Simulation summary

PBE+D3(BJ) gives AuCuSn2 [Pnnm] a calculated energy band gap of 0.00 eV.
PBEsol predicts that tetragonal AgCs2PBr6 [P4/mmm] (in the unit cell of Cs2AuPBr6) has a N(E) within ~0.2 eV of E_F of 0.139 states/eV per atom.
PBE gives cubic Ag3V [Pm-3m] (uniaxially strained by +1% along [111]) a magnetic moment of 0.90 μB/atom.
LDA gives orthorhombic InPd5 [Pmm2] (in the unit cell of Ag5In) a calculated energy band gap of 0.00 eV.
r2SCAN gives orthorhombic indium monosulfide [Pnnm] (+1.5% shear deformation between [100] and [001]) an E_strain of 0.349 meV atom⁻¹ and a shear stress τ of 0.296 GPa.
LDA predicts that a two-dimensional (2D) nanosheet of Sb2Se2Te has an E_vac − E_CBM of 4.82 eV.
revTPSS predicts that orthorhombic VTi2NbSi4 [Pmmm] has a N(E) within ~0.2 eV of E_F of 0.582 states/eV per atom.
MACE-MPA-0+D3(BJ) (machine-learned potential) predicts that rhombohedral magnesium germanium nitride [R3m] (-1.6% isotropic strain within the (0001) plane) has an E_strain of 6.106 meV atom⁻¹ and an average in-plane stress (σ_xx + σ_yy)/2 (tensile > 0) of -5.125 GPa.